{"formula": "the aqueous conversion of [SiO(C6H4O2)(OH)2]²⁻ (tetrahedral, singlet, ligand bound by 1 phenolic O) to [Si(C6H4O2)(OH)4]²⁻ (trigonal bipyramidal, singlet, ligand bound by 1 phenolic O)", "case": "balanced by liquid water; ligand, in any protonation state: catecholate", "xc": "ωB97M-V/SMD//B3LYP-D4 with no outer waters", "remark": "not checked against measurements", "standard Gibbs energy change (ΔG°, 25 °C) [kJ mol⁻¹]": 10.4}
{"formula": "gaseous V(tBu)4", "xc": "PBE0-D3(BJ)", "electric dipole moment [D]": 0.00, "HOMO level [eV]": -6.13, "calculated HOMO-LUMO energy gap [eV]": 4.21, "E_ZPE [kJ mol⁻¹]": 1269.2, "entropy at 298 K and standard pressure [J/(mol K)]": 675, "ω of the strongest IR band (harmonic) [cm⁻¹]": 2997}
{"formula": "dissociative (e,2e) reaction of gas-phase CH₃CF₃ leading to neutral CH₃CF₂ and the F⁺ ion", "case": "parent molecule: 1,1,1-trifluoroethane", "xc": "ωB97M-V//ωB97X-D3(BJ)", "thermochemical threshold E_th(0 K) [eV]": 22.90}
{"formula": "amorphous oxide with a metal composition of In:Ga:Zn = 5:1:6", "case": "O atom (bonded to 4 In; 2.90 Å from the defect) at interstitial H (charge +1; as a hydroxyl; nearest metals Zn at 2.5 Å, Zn at 2.6 Å, In at 2.7 Å, In at 3.0 Å and Zn at 3.3 Å)", "xc": "HSE06 on r²SCAN geometries", "remark": "such values missed their lab check; a learned potential made the glass", "¹⁷O quadrupole coupling C_Q (eQV_zz/h) [MHz]": -2.53}
{"formula": "ferroelectric LiNbO3", "sg": "R3c", "case": "Mo on Nb's site", "xc": "DFT-HSE06", "remark": "a charge may not be stable", "0–0 transition energy for hole capture starting from charge state 0 [eV]": 3.56, "reorganisation energy λ for hole capture by a centre of charge 0 [eV]": 1.20, "average vibrational quantum for hole capture by a center of charge 0 [meV]": 84, "lower bound on the Huang–Rhys factor S for hole capture in charge state 0": 14.3, "classical barrier height E_b for nonradiative h⁺ capture at q = 0 [eV]": 1.16, "emission peak energy for radiative hole capture in charge state 0 [eV]": 2.36}
{"formula": "rutile TiO2", "sg": "P42/mnm", "case": "F on O's site, charge 0, spin 1/2, about Cs symmetry, nucleus: Ti with 6 O at 1.88 to 2.01 Å, 2.84 Å from the atom with the most spin", "xc": "r²SCAN on HSE06 geometries", "remark": "hardly checked against measurements for such a metal; the orbital term is left out, and may be large; in a test radical the isotropic part was over 25% off the all-electron value", "anisotropic HFCC b(⁴⁷Ti) in A∥ = A_iso + 2b [MHz]": -2.19}
{"formula": "InGaZnO4", "sg": "P2/m", "case": "N on O's site next to N on O's site, Ga and Zn ordered in rows, charge +3, spin 1/2, on the O site with 2 Ga and 2 Zn at a mean 1.99 Å and the O site with 1 Ga and 3 In at a mean 2.15 Å, about Cs symmetry, nucleus: N with 1 N at 1.18 Å and 1 Ga at 1.98 Å, part of the defect, 1.18 Å from the atom with the most spin", "xc": "DFT-HSE06", "principal component of A(¹⁴N) with the smallest absolute value [MHz]": -11.9, "intermediate-magnitude principal value of the ¹⁴N hyperfine tensor [MHz]": -15.4, "A(¹⁴N) principal value (largest in magnitude) [MHz]": 36.8, "core-polarization correction to the ¹⁴N Fermi-contact hyperfine coupling [MHz]": -14.6}
{"formula": "diamond cubic silicon", "sg": "#227", "case": "pair made of substitutional Zn and substitutional C, charge 0, spin 1, about C3v symmetry, nucleus: Si with 3 Si at 2.35 Å and 1 Zn at 2.55 Å, with the most spin, mean of 3 alike", "xc": "r²SCAN on HSE06 geometries", "atomic spin population (Voronoi partitioning) [electrons]": 0.233}
{"formula": "amorphous oxide with a metal composition of In:Ga:Zn = 1:3:2", "case": "O atom (of those within 4 Å) whose 1s level changes most at an O vacancy (charge +2)", "xc": "LAK with a full core hole on r²SCAN geometries", "remark": "such values missed their lab check; a learned potential made the glass; some sites include a lasting rearrangement of the glass", "photon energy at which the O K-edge absorption cross-section rises to 0.25 Mb (mean of the 3 sites where the absorber is bonded to 1 In, 2 Ga and 1 Zn, 1 eV broadening, calibrated on the experimental ZnO peak) [eV]": 532.40, "normalized first moment of the O K-edge absorption spectrum over 528–548 eV (1 eV broadening, calibrated to the measured ZnO peak, 16-site average) [eV]": 538.52, "minimum over 16 sites of the intensity-weighted mean energy of the O K-edge absorption in the 528–548 eV range, with 1 eV broadening and calibration to the measured ZnO peak [eV]": 538.13, "center of gravity of the O K-edge absorption spectrum between 528 and 548 eV (broadened by 1 eV, calibrated against the measured peak of ZnO, highest of 16 sites) [eV]": 538.84, "O K-edge centroid scatter (1σ, 16 sites) [eV]": 0.23, "center of gravity of the O K-edge absorption between 528 and 548 eV, averaged over the 5 sites with 2 Ga and 1 Zn nearest neighbors (1 eV broadening, calibrated against the experimental ZnO peak) [eV]": 538.51}
{"formula": "w-GaN:Sc with Sc at 33.3% of cation sites", "case": "-1% biaxially strained (0001) film, disorder represented by a single Ga₃₂Sc₁₆N₄₈ SQS, concerted polarization flip through the flat-layered hexagonal structure", "xc": "DFT-PBEsol", "½ΔP on switching, c-axis component [μC/cm2]": 121.9}
{"formula": "hydroxylated α-cristobalite SiO₂(101) (4.9 OH/nm², single silanols)", "case": "etch step (*O)2SiF2 + MeOH(g) → (*O)SiF2(OCH3) + *OH (MeOH breaking the Si-O back bond; once the site has reacted with 1 HF), in-plane cell area of 1.63 nm²", "xc": "r²SCAN+rVV10", "remark": "this method missed its lab check on barriers; a higher saddle may lie on the way", "reaction barrier measured from the adsorbed initial state [eV]": 1.21, "transition-state energy relative to the separated reactants [eV]": 0.40, "reverse barrier [eV]": 0.52}
{"formula": "pristine Co(0001)", "case": "tricarbonyl(trimethylenemethane)ruthenium adsorbed on a full inhibitor layer of acetic acid (bound by AcOH → C2H3O2* + ½ H2; 6.8 per nm²), less one molecule per cell,, supercell area of 1.47 nm²", "xc": "r²SCAN+rVV10", "remark": "not checked against measurements", "molecular ΔE_ads (negative for binding) [eV]": -0.50}
{"formula": "gas-phase reaction MoCp(CO)2(NO) → MoCp(CO)(NO) + CO", "xc": "a collision-limit estimate on CCSD(T)//PBE0-D3(BJ)", "remark": "not checked against measurements; a ground state's spin is unsure", "common logarithm of an upper bound on the high-pressure-limit rate constant in s⁻¹ at 200 °C": -4.4, "common logarithm of an upper bound on the high-pressure-limit rate constant in s⁻¹ at 300 °C": -0.5, "common logarithm of an upper bound on the high-pressure-limit rate constant in s⁻¹ at 400 °C": 2.3}
{"formula": "Ag", "sg": "Fm-3m", "case": "Ti on Ag's site", "xc": "DFT-PBEsol", "remark": "this method missed its lab check", "ΔE^f (hydrostatic, ΔV/V_0 = -1.5%) [meV]": -1, "ΔE^f (hydrostatic, ΔV/V_0 = +1.5%) [meV]": 1, "change in defect formation energy at -2% biaxial strain in the (111) plane [meV]": 0, "change in defect formation energy at +2% biaxial strain in the (111) plane [meV]": 14, "strain-induced shift in formation energy, uniaxial stress along [100], ε = -1% [meV]": -1, "strain-induced shift in formation energy, uniaxial stress along [100], ε = +1% [meV]": -1}
{"formula": "CHCHCHCCH on the Si-terminated (111) surface of CoSi₂", "xc": "optB88-vdW//rev-vdW-DF2", "remark": "the same calculation in rev-vdW-DF2 missed its lab check", "formation energy (reference species: CH₄(g), H₂(g)) [eV]": 5.46}
{"formula": "isolated neutral Be–B atom pair", "case": "collision: head-on, energy: CM frame, electronic state: lowest found", "xc": "scalar-relativistic r²SCAN", "remark": "not checked against measurements", "closest-approach distance at 1 eV [Å]": 1.305, "closest-approach distance at 3 eV [Å]": 1.206, "closest-approach distance at 10 eV [Å]": 1.008, "closest-approach distance at 30 eV [Å]": 0.715, "closest-approach distance at 100 eV [Å]": 0.4464, "closest-approach distance at 300 eV [Å]": 0.2814}
{"formula": "gas-phase reaction SeH(NCO) → Se + HNCO", "xc": "transition-state theory on r²SCAN-D4//PBE0-D3(BJ)", "remark": "not checked against measurements; the products need a change of spin", "log10 of the high-pressure-limit unimolecular rate constant k∞ in s⁻¹ at 200 °C": -5.4, "log10 of the high-pressure-limit unimolecular rate constant k∞ in s⁻¹ at 300 °C": -2.2, "log10 of the high-pressure-limit unimolecular rate constant k∞ in s⁻¹ at 400 °C": 0.1}
{"formula": "AlIn₃As₄", "sg": "#215", "case": "Si dopant on an As site, ordered alloy, at the chemical-potential limit that minimizes the defect formation energy, μ_Si = 0 eV and μ_As = -0.72 eV referenced to the elements", "xc": "r²SCAN+rVV10 with HSE06 band edges", "remark": "not checked against measurements", "energy of formation for net charge -1 with the electron chemical potential at the VBM [eV]": 1.57, "ΔH_f (E_F = E_VBM + E_g/2) [eV]": 1.06}
{"formula": "reaction iPr-dad* → 2 CH3CH(CH3)NCH* on Ni/Si-terminated NiSi(111)", "case": "iPr-dad: 1,4-diisopropyl-1,4-diazabutadiene", "xc": "harmonic transition-state theory on r²SCAN+rVV10//rev-vdW-DF2", "remark": "the same calculation in rev-vdW-DF2 missed its lab check on barriers; the surface itself rearranges; the barrier may be too low, as DFT didn't follow the whole path", "log10 of the forward rate constant in s⁻¹ at 200 °C": 5.7, "log10 of the forward rate constant in s⁻¹ at 300 °C": 7.1, "log10 of the forward rate constant in s⁻¹ at 400 °C": 8.2}
{"formula": "bare Ru(0001) surface", "case": "C atom (bonded to 3 H and C; one of 2 alike) of intact adsorbed tricarbonyl(2,3-dimethylbutadiene)ruthenium, surface coverage 0.99 nm⁻²", "xc": "RPBE ΔSCF on r²SCAN+rVV10 geometries", "remark": "not checked against measurements; at best metastable, as a reacted form is lower; the hole is probably overscreened in this small cell; a charge-transfer final state, so the main line may lie higher", "core-level C 1s binding-energy shift (relative to C bonded to 3 H and C in gaseous Ru(dmbd)(CO)3, after adding the adsorbate-free surface's work function) [eV]": -0.93}
{"formula": "(La, Al) co-substituted perovskite SrTiO₃ (6 La on Sr sites and 6 Al on Ti sites per 8 formula units)", "case": "one quasi-random cell, stress-free, space group Ama2, pseudocubic axes a ≤ b ≤ c", "xc": "DFT (LDA)", "remark": "not checked against measurements", "cell parameter a [Å]": 3.769, "b-axis length [Å]": 3.781, "length of lattice vector c [Å]": 3.781, "V/Z [Å^3]": 53.87, "avg. ∠M–X–M (X = anion linking MX₆ octahedra) [degrees]": 168.7, "maximum lattice angle deviation from 90° [degrees]": 0.3}
{"formula": "Ga₂O₃ in the amorphous state", "case": "Ga atom (bonded to 5 O; to 4 O without the defect; 3.79 Å from the defect) at interstitial H (charge -1; as a hydroxyl; nearest metals Ga at 2.4 Å, Ga at 2.6 Å, Ga at 2.7 Å, Ga at 2.8 Å and Ga at 2.9 Å)", "xc": "DFT-r2SCAN", "remark": "not checked against measurements; a learned potential made the glass; metals trap two of the electrons, and in HSE06 such forms are almost never as stable as charge +1; includes a lasting rearrangement of the glass; without the cell's charged background, about 0.2 eV higher per unit of positive charge; with the core hole its sign may differ", "ΔE_B(Ga 1s, initial state) with respect to the pristine-film Ga average [eV]": -0.19, "initial-state contribution to the Ga 1s binding energy shift, referenced to the same atom with no defect present [eV]": -0.03}
{"formula": "decomposition of surface-bound CH₃C(CH₃)NC(CH₃)(O)O to surface-bound CH₃C(CH₃)NC(CH₃)O and oxygen adatom on Cu(111)", "xc": "r²SCAN+rVV10//rev-vdW-DF2", "remark": "the same calculation in rev-vdW-DF2 missed its lab check", "energy barrier for the surface reaction from the adsorbed initial state [eV]": 0.33}
{"formula": "reaction Al(C2H5)2(Cp)* → Al(C2H5)2* + (Cp)* on Al/Ni-terminated NiAl(110)", "xc": "RPBE//rev-vdW-DF2", "remark": "no saddle was found on the path; the reactant is unbound in this method, so this means little", "proposed-path barrier height above the adsorbed initial state [eV]": 0.06}
{"formula": "bare, unpassivated (0001) surface of the α polymorph of Al₂O₃", "case": "F atom (bonded to C; one of 4 alike) of intact adsorbed hexafluoroacetylacetone (enol), surface coverage 0.73 nm⁻²", "xc": "r²SCAN ΔSCF on r²SCAN+rVV10 geometries", "remark": "not checked against measurements; at best metastable, as a reacted form is lower; a bond of the surface opens", "core-level shift (CLS) of F 1s with respect to F bound to C and 1.34 Å from its heavy neighbour in the free hexafluoroacetylacetone molecule [eV]": -0.48, "initial-state part of the F 1s shift (relative to F bonded to C in gaseous Hhfac, 1.34 Å from its heavy neighbour) [eV]": 0.34, "final-state (screening) part of the F 1s shift (relative to F bonded to C in gaseous Hhfac, 1.34 Å from its heavy neighbour) [eV]": -0.82}
{"formula": "dissociative electron capture by gaseous TaH₂F to give TaHF + H⁻", "xc": "B2GP-PLYP-D3(BJ)//ωB97X-D3(BJ)", "remark": "not checked against measurements; a ground state's spin is unsure", "thermochemical threshold E_th(0 K) [eV]": 2.77}
{"formula": "MoOF(ads) on O-precovered Mo(110) with an O areal density of 6.2 × 10^14 cm⁻²", "case": "A = 1.12 nm²", "xc": "rev-vdW-DF2", "remark": "the layer rearranges into a higher form than its reference, and a lower one may exist", "net adsorbate charge (Bader partitioning of the electron density) [e]": -0.71, "ΔΦ_ads [eV]": 0.37, "highest harmonic vibrational frequency of the adsorbate [cm⁻¹]": 641}
{"formula": "gas-phase dissociative electron attachment e⁻ + Hf(NMe2)2(OEt) → Hf(NMe2)(OEt)⁻ + NMe2", "xc": "ωB97M-V//ωB97X-D3(BJ)", "remark": "not checked against measurements", "thermochemical threshold E_th(0 K) [eV]": 3.61}
{"formula": "w-Al₀.₆₇Sc₀.₃₃N:Y with Y at 8.33% of cation sites", "case": "(0001) film, biaxial strain ε = -2%, one quasi-random cation arrangement in an Al₂₈Sc₁₆Y₄N₄₈ cell", "xc": "DFT-PBEsol", "remark": "not checked against measurements", "stiffened longitudinal acoustic velocity along c [km s⁻¹]": 8.31}
{"formula": "SnIrHf", "sg": "#189", "case": "cell and coordinates from the r²SCAN meta-GGA", "xc": "LAK", "⟨v_F⟩ [×10⁵ m/s]": 6.64}
{"formula": "the reaction SiF2I* → SiFI* + F* on Si-terminated C49-TiSi2(021) (axes a < c < b)", "xc": "optB88-vdW//rev-vdW-DF2", "remark": "not checked against measurements; a pose with a barely broken bond is lower", "reaction energy relative to isolated adsorbed species, without coadsorbate interactions [eV]": -0.01}
{"formula": "pristine Ir(111) surface", "case": "etch step CCl4(g) → CCl (on 1 Ir) + Cl (on 1 Ir) + 2 Cl (each on 3 Ir) (CCl4 breaking its C-Cl bond), cell area 1.02 nm²", "xc": "RPBE//r²SCAN+rVV10", "remark": "not checked against measurements", "initial-state adsorption energy E_ads (negative values indicate binding) [eV]": 0.93, "ΔE from the separated reactants to the product [eV]": -1.68}